{"formula": "ScHf₄N₄ (scandium hafnium nitride)", "sg": "I4/m", "case": "(0 0 1) face, 9.0 Å thick film", "xc": "DFT (PBEsol)", "near-Fermi-level density of states (DOS, window half-width ≈ 0.2 eV) [states/eV per atom]": 0.421}
{"formula": "ZrWSi (zirconium tungsten silicide)", "case": "thin film exposing the (001) face, approximately 8 Å thick, indexed in the ordered unit cell, with Ti on the outermost Zr sites", "xc": "vdW-DF-cx", "near-Fermi-level density of states (DOS, window half-width ≈ 0.2 eV) [states/eV per atom]": 0.687}
{"formula": "intermetallic IrCuZnGa(1 0 0) surface", "sg": "I4̄m2", "case": "7.6 Å thick film", "xc": "hybrid DFT (HSE06)", "near-Fermi-level density of states (DOS, window half-width ≈ 0.2 eV) [states/eV per atom]": 0.291}
{"formula": "ErFe2B2", "sg": "I4/mmm", "xc": "DFT (PBEsol)", "remark": "doubtful", "near-Fermi-level density of states (DOS, window half-width ≈ 0.2 eV) [states/eV per atom]": 1.732}